## Cu3Au-type ScIr3, (110) surface, terminated by a half-occupied layer of Ir over ScIr
r²SCAN results
scalar surface stress ½ Tr f (positive if tensile): 2.3 N/m

## NdRuAsO in P4/nmm, tetragonal, (100) surface, terminated by NdRuAsO over NdRuAsO
r²SCAN results
scalar surface stress ½ Tr f (positive if tensile): 0.7 N/m